{"compound": "amorphous SiO2", "system": "reaction Si-O + HBr → Si-Br + H-O of one molecule with one Si-O bond, mean over 3 typical bonds", "method": "PBE0-D3(BJ) on r2SCAN+rVV10 geometries", "remark": "barely checked against measurements; a learned potential made the glass; probably about 0.2 eV too low, to judge by coupled cluster on molecules; at some sites the attacked bond doesn't fully break", "E(TS) − E(free molecule) − E(empty glass) [eV]": 1.64, "activation energy relative to the molecule's lowest-energy state next to the bond [eV]": 1.68}
{"compound": "gas-phase dissociation ZnMe(nBu) → ZnMe + nBu", "method": "CCSD(T)//ωB97X-D3(BJ)", "remark": "not checked against measurements", "bond dissociation energy at 0 K [eV]": 3.09}
{"compound": "O diffusion along the coincidence interface of Mo(110) with Ti-terminated TiN(111)", "system": "14:13 heterointerface supercell, azimuthal angle 0.8°, misfit strain of 0.2% and -2.7% accommodated in TiN", "method": "RPBE", "remark": "the same calculation in r2SCAN missed its lab check; an idealized interface", "E_m(O_i) along [1̄11] [eV]": 1.55, "E_m(O_i) along [11̄2] [eV]": 1.55}
{"compound": "the reaction O2* → 2 O* on Rh(111) precovered with 6.0 Cl per nm²", "system": "1.01 nm² cell", "method": "RPBE//rev-vdW-DF2", "remark": "any barrier to entering the layer is left out", "apparent activation barrier, referenced to the gas-phase reactant [eV]": -0.12}
{"compound": "bare Ru(0001)", "system": "C atom (bonded to H, 2 C and Hf; one of 5 alike) of intact adsorbed HfCp2Me2, coverage 0.99 per nm²", "method": "PBEsol ΔSCF on r2SCAN+rVV10 geometries", "remark": "not checked against measurements; at best metastable, as a reacted form is lower; a charge-transfer final state, so the main line may lie higher", "core-level C 1s binding-energy shift (relative to C bonded to H, 2 C and Hf in gaseous HfCp2Me2, after adding the adsorbate-free surface's work function) [eV]": 0.15}
{"compound": "In-Ga-O in the amorphous phase (In:Ga at. ratio 1:5)", "system": "Ga atom (bonded to 5 O; 3.33 Å from the defect) at interstitial H (charge +1; as a hydroxyl; nearest metals Ga at 2.4 Å, Ga at 2.5 Å, In at 2.7 Å, Ga at 2.8 Å and Ga at 3.0 Å)", "method": "r2SCAN meta-GGA", "remark": "not checked against measurements; a learned potential made the glass; without the cell's charged background, about 0.2 eV higher per unit of positive charge; with the core hole its sign may differ", "initial-state contribution to the Ga 1s binding energy shift from the average over Ga atoms in the defect-free film [eV]": 0.35, "initial-state Ga 1s core-level shift (CLS) from the same atom's binding energy in the pristine structure [eV]": 0.09}
{"compound": "InP", "space_group": "F4̄3m", "system": "Ca replacing In at the coherent twin interface with (111) twin plane, rotational twin, charge state -1", "method": "PBEsol on rescaled r2SCAN geometries (VASP)", "remark": "not checked against measurements; uncertain by about 0.005 eV from the potential step across the fault", "dopant segregation energy at the site closest to the fault plane, taken from the side of the polar fault with the lower dopant energy, negative values meaning segregation is favored [eV]": -0.035}
{"compound": "initially bare CoSi2(111), ending in a Si-Co-Si trilayer, after adsorbing 3.6 F per nm²", "system": "removal of one surface atom as SiF4(g), 1.10 nm² surface cell", "method": "r2SCAN+rVV10", "remark": "not checked against measurements; an upper bound", "lowest removal energy found among the sites, with any ligands supplied by the surface [eV]": 1.39}